Cs2Mo4O13 in P63 by r2SCAN+U → magnetic moment 0.00 Bohr magnetons per atom
PbBi2Te2Se2 in Pnma, (001) surface by r2SCAN+rVV10 → γ$_{surf}$ 0.32 J/m²
GaAuZn$_{2}$Te$_{4}$ in I$\bar{4}$2m, No. 121 by r2SCAN+rVV10 → average volume per atom 28.8 Å³ per atom
In$_{5}$Se$_{2}$S$_{4}$ in C2/m, No. 12 by GGA-PBEsol → magnetic moment 0.00 Bohr magnetons per atom
AlHg$_{4}$Tl$_{2}$Cl$_{9}$ in P1, No. 1 by HSEsol (remark: without LO-TO splitting) → highest-frequency Γ mode without LO–TO splitting 507 cm⁻¹
Ti$_{3}$O$_{2}$NF$_{3}$ in Cmmm, No. 65 by r²SCAN → reflectance contrast between polarisations at 555 nm 37 points
Ge$_{2}$Si in Cmcm, No. 63, temperature: 300 by Boltzmann equation in PET-MAD, on a structure that the potential relaxed and DFT didn't → MLIP-BTE ⟨κ$_{lat}$⟩ at 300 K 31.61 W/m-K, lattice contribution to the thermal conductivity at 300 K, maximum over all directions (Boltzmann transport, machine-learnt potential) 42.38 W/m-K, lowest directional lattice thermal conductivity at 300 K from the Boltzmann transport equation with a machine-learning interatomic potential 20.79 W/m-K, ratio of κ$_{L}$ along the most conductive direction to that along the least conductive at 300 K (Boltzmann transport, ML interatomic potential) 2.04, mean phonon thermal conductivity κ$_{ph}$ at 300 K for isotopically pure material (Boltzmann transport, machine-learned force field) 35.47 W/m-K, mean frequency-normalised phonon linewidth at 300 K from MLIP-based Boltzmann transport 0.46 %
Au$_{3}$Pd$_{4}$Mg in I4/mmm, No. 139 by r²SCAN → electrical resistivity due to phonon scattering at 300 K in the direction of highest conductivity, calculated with r²SCAN 4.05 μΩ·cm, resistivity ratio of the least conductive to the most conductive direction at the r2SCAN level 1.06, ρ$_{ph}$(77 K) from Ziman's formula with r2SCAN 0.79 μΩ·cm, temperature coefficient of the phonon-limited resistivity at 300 K in r2SCAN 0.350 % per K, Drude relaxation time at 300 K 34.1 fs, r2SCAN plasma frequency 5.90 eV
Sn$_{3}$Hf$_{7}$O$_{20}$ in P2/c, No. 13 by HSE → average volume per atom 12.2 Å³ per atom
MgGa2GeN4 in Pc by r²SCAN → lattice thermal conductivity along the most conductive direction at 300 K (BTE, r2SCAN) 97.74 W/m-K
C15 V$_{2}$Zr (331) surface in Fd$\bar{3}$m, No. 227 by GGA-PBEsol → γ$_{surf}$ 2.40 J/m²
Ti$_{2}$NaBrCl$_{8}$ in P2$_{1}$, No. 4 by r2SCAN+U+rVV10 → computed E$_{g}$ (direct) 2.36 eV
K4NbO4 in P-421c by r²SCAN → average volume per atom 24.8 Å³ per atom
InSb$_{2}$Se$_{4}$Cl in C2/m, No. 12 by HSE → computed E$_{g}$ (direct) 1.70 eV, computed band gap with SOC 1.49 eV
Rh6Sn5Bi in P31m, (0001) surface by r²SCAN → γ$_{surf}$ 1.14 J/m²
Rb12Th6Se19 in Cm by HSE → computed band gap 2.97 eV
ScI$_{3}$ in R$\bar{3}$c, No. 167 by r²SCAN → K$_{0}$ 21 GPa
Ni$_{7}$O$_{8}$ in Cmmm, No. 65 by r2SCAN+U → K$_{0}$ 184 GPa
Cu$_{2}$Ca$_{2}$OI$_{5}$ in C2/m, No. 12 by r2SCAN+rVV10 → formation energy per atom -1.19 eV/atom
In$_{2}$Ge$_{2}$O$_{7}$ in Fd$\bar{3}$m, No. 227 by HSE → magnetic moment 0.00 Bohr magnetons per atom
Bi4Ti3O12 in I-43d by r2SCAN+U → modulus of elasticity in shear 31 GPa, E 74 GPa
Li5RhIr4 in P-6m2 by r2SCAN+rVV10 → formation energy per atom -0.19 eV/atom
ReGaSi in P4/nmm by r2SCAN with the gap of HSE06, with independent particles → extinction coefficient k of the film at 365 nm 1.90, optical constant n of the film at a wavelength of 365 nm 4.81
TiBe$_{2}$La$_{2}$O$_{7}$ in P$\bar{4}$2$_{1}$m, No. 113, temperature: 300 by Boltzmann equation in r2SCAN → orientation-averaged phonon thermal conductivity at 300 K from r²SCAN Boltzmann transport calculations 4.93 W/m-K, κ$_{lat}$ along the lowest-conductivity axis (T = 300 K, r²SCAN) 4.90 W/m-K, κ$_{L}$ anisotropy (max/min) at 300 K from the r²SCAN phonon BTE 1.01, r2SCAN BTE mode-averaged phonon linewidth normalized by frequency at 300 K 2.59 %, fraction of the phonon thermal conductivity carried by interband tunneling at 300 K (r2SCAN BTE) 10.25 %
CdCuBS$_{3}$ (010) surface in Cc, No. 9 by r2SCAN+rVV10 → E$_{vac}$ − E$_{VBM}$ 5.52 eV
rocksalt ScN in Fm$\bar{3}$m, No. 225 by phonons at Γ and the response to a field (r2SCAN) → static dielectric constant ε$_{s}$ (AMSET input) 50.0, effective polar optical phonon energy ħω_po 81 meV
Cs$_{5}$As$_{6}$F in P$\bar{6}$m2, No. 187 by r2SCAN+rVV10 → magnetic moment 0.00 Bohr magnetons per atom
Bi$_{3}$Ca$_{3}$Na in R3c, No. 161 by GGA-PBEsol → modulus of elasticity in shear 7 GPa, E 21 GPa
HgAg$_{4}$P$_{12}$ in P2$_{1}$/c, No. 14 by r²SCAN → modulus of elasticity in shear 31 GPa, E 80 GPa
AlNb$_{2}$C MAX phase by r²SCAN → magnetic moment 0.00 Bohr magnetons per atom
BiLa$_{5}$SrS$_{7}$ in P1, No. 1 by r²SCAN → volumetric mass density 5.61 g/cm³, energy above the lowest-energy combination of other phases 55 meV atom⁻¹, cohesive energy per atom 5.46 eV/atom
RbCuTeS3 in Pmn21 by r2SCAN+rVV10 → formation energy per atom -0.52 eV/atom